We ran optB88-vdW on Pt3ZnPbSb (Amm2) (remark: doubtful: it includes the strain energy of another functional's geometry) and found that its ΔH_mix relative to Pt3ZnSb2 (Cmcm) and Pt3ZnPb2 (Cmcm) is 5.655 meV per atom.